According to rev-vdW-DF2, a (11-20) film of MoB2 (about 11 Å thick, with Nb for the outermost Mo) has an electron work function of 5.0 eV.
Measurements on PbSe (Fm-3m) find an electron affinity of 4.2 eV. According to PW91, a sheet of PbSe [#63] (1L) has a conduction band minimum below the vacuum level of 3.2 eV.
At the GGA-PBEsol level, the (0 1 0) face of TiW5 [#65] (20.2 Å thick film) shows a N(E) within ~0.2 eV of E_F of 0.589 states/eV per atom.
According to GGA-PBE, Al_Ir (site 1 of 2) in WIr3O8 [#71] (1/6 substitution) has a unit-cell edge length a of 6.223 Å, a lattice parameter b of 6.469 Å, a unit-cell edge length c of 6.539 Å, an average bond length at the dopant site (6 nearest neighbors) of 1.972 Å and a relative change in volume per atom of -1.679 %.
At the PBEsol+D3(BJ) level, Cu [Fm-3m] shows a N(E) within ~0.2 eV of E_F of 0.296 states/eV per atom and an average band velocity magnitude at E_F of 10.97 10⁵ m/s.
According to GGA-PBE, the (1 1 1) face of L12 Ni3Fe [#221] (8.2 Å thick film) has an electron work function of 5.0 eV.
According to GGA-PBEsol, the (11-20) face of Co3Ge2 [#187] (3.9 Å thick film) has a N(E) within ~0.2 eV of E_F of 1.233 states/eV per atom, a spin polarisation near the Fermi level of -45.34 % and a maximum site-projected spin moment of 1.019 Bohr magnetons.
At the PET-OMat-S (machine-learned potential) level, Ni3Zn2Pt [#12] shows a transverse elastic wave velocity in the polycrystal of 2.282 km/s and a Debye temperature from elastic wave velocities of 328.8 K.
According to rev-vdW-DF2, the (1 0 0) face of B27 TiSi (16.3 Å thick film) has an electron work function of 3.2 eV.
According to LDA, Pb substituting for Bi (site 3 of 4) in a sheet of SnGeBi4Se8 (25% Pb) (remark: doubtful) has an electron work function of 5.7 eV.
At the GGA-PBEsol level, the (11-20) face of ZnCdSe2 [#160] (8.3 Å thick film) shows a mean nearest-neighbour distance of 2.454 Å, a vertical distance between the film's topmost and bottommost nuclei of 6.943 Å and a shortest nearest-neighbor distance of 2.386 Å.
According to LDA, the (0 0 1) face of B20 RuGe [#198] (7.2 Å thick film) has an electron work function of 4.9 eV.